{"formula": "Ni2TiIn", "sg": "Fm-3m", "case": "(100) surface, ending in TiIn over 2 Ni", "xc": "r2SCAN meta-GGA", "vacuum work function [eV]": 4.19}
{"formula": "Ni2La2GeSi (0001)", "sg": "P-6m2, hexagonal", "case": "a half layer of La termination above NiSi", "xc": "r2SCAN meta-GGA", "vacuum work function [eV]": 1.70}
{"formula": "Al7Cu5Ca (0 1 0)", "sg": "Imm2, orthorhombic", "case": "Al termination above Al and 4 Cu", "xc": "r2SCAN meta-GGA", "vacuum work function [eV]": 4.31}
{"formula": "Ir2CaBa3O9 (10-10)", "sg": "P-3m1, trigonal", "case": "a half layer of O termination above BaCaO", "xc": "r2SCAN meta-GGA", "vacuum work function [eV]": 4.02}
{"formula": "In3ZnLa4 (1 1 0)", "sg": "P4/mmm, tetragonal", "case": "In3ZnLa4 termination above In3ZnLa4", "xc": "r2SCAN meta-GGA", "vacuum work function [eV]": 2.91}
{"formula": "AlCu (0 0 1)", "sg": "Pmma, orthorhombic", "case": "Cu termination above Al", "xc": "r2SCAN meta-GGA", "vacuum work function [eV]": 4.35}
{"formula": "TbAl4", "sg": "Imma", "case": "(100) surface, ending in TbAl4 over TbAl4", "xc": "r2SCAN meta-GGA", "vacuum work function [eV]": 3.99}
{"formula": "V4MoSb4", "sg": "I4/m", "case": "(110) surface, ending in Sb over V", "xc": "r2SCAN meta-GGA", "vacuum work function [eV]": 4.47}
{"formula": "A15 GaV3 (1 1 0)", "sg": "Pm-3n, cubic", "case": "a half layer of Ga termination above 2 V", "xc": "r2SCAN meta-GGA", "vacuum work function [eV]": 4.43}
{"formula": "MgCaBa4 (1 0 1)", "sg": "P4/mmm, tetragonal", "case": "CaMg termination above Ba", "xc": "r2SCAN meta-GGA", "vacuum work function [eV]": 2.85}
{"formula": "Cu2As (1 0 0)", "sg": "P4/nmm, tetragonal", "case": "Cu2As termination above Cu2As", "xc": "r2SCAN meta-GGA", "vacuum work function [eV]": 4.93}
{"formula": "Sr2Au3InGe4", "sg": "P-4m2", "case": "(001) surface, ending in half a plane of Ge over Sr", "xc": "r2SCAN meta-GGA", "vacuum work function [eV]": 4.11}
{"formula": "Bi2Pt4Ti3Sb2 (1 1 0)", "sg": "I-42m, tetragonal", "case": "TiPt2Sb2 termination above Pt", "xc": "r2SCAN meta-GGA", "vacuum work function [eV]": 4.43}
{"formula": "La3Ni4Ge4", "sg": "Immm", "case": "(010) surface, ending in La3Ni4Ge4 over La3Ni4Ge4", "xc": "r2SCAN meta-GGA", "vacuum work function [eV]": 3.61}
{"formula": "Nb3Sc2Ge4 (1 0 0)", "sg": "Pnma, orthorhombic", "case": "2 Sc termination above Ge", "xc": "r2SCAN meta-GGA", "vacuum work function [eV]": 3.51}
{"formula": "Ca3Au3In", "sg": "Pnma", "case": "(100) surface, ending in Ca over Ca and Au", "xc": "r2SCAN meta-GGA", "vacuum work function [eV]": 2.61}
{"formula": "Al2Pt7Ca3 (10-11)", "sg": "R-3m, rhombohedral", "case": "Pt termination above Ca", "xc": "r2SCAN meta-GGA", "vacuum work function [eV]": 3.66}
{"formula": "Ag3Ca5 (1 1 0)", "sg": "I4/mcm, tetragonal", "case": "Ca4Ag2 termination above Ag", "xc": "r2SCAN meta-GGA", "vacuum work function [eV]": 2.97}
{"formula": "SnNi4Sc (1 1 0)", "sg": "F-43m, cubic", "case": "2 Ni termination above ScNi2Sn", "xc": "r2SCAN meta-GGA", "vacuum work function [eV]": 4.20}
{"formula": "Ru2ScSr6O12 (1 0 0)", "sg": "C2/m, monoclinic", "case": "a half layer of O termination above O", "xc": "r2SCAN meta-GGA", "vacuum work function [eV]": 3.37}
{"formula": "MnWB (1 0 0)", "sg": "Pnma, orthorhombic", "case": "B termination above Mn", "xc": "r2SCAN meta-GGA", "vacuum work function [eV]": 4.90}
{"formula": "Sn2Zn2Ba (1 0 0)", "sg": "P4/nmm, tetragonal", "case": "Sn2Zn2Ba termination above Sn2Zn2Ba", "xc": "r2SCAN meta-GGA", "vacuum work function [eV]": 3.54}
{"formula": "BaCaSb4", "sg": "Pm", "case": "(10-2) surface, ending in Sb over Sb and Ba", "xc": "r2SCAN+rVV10", "vacuum work function [eV]": 3.26}
{"formula": "Sc6Sn2O", "sg": "Fm-3m", "case": "(111) surface, ending in O over Sc3Sn", "xc": "r2SCAN meta-GGA", "vacuum work function [eV]": 3.56}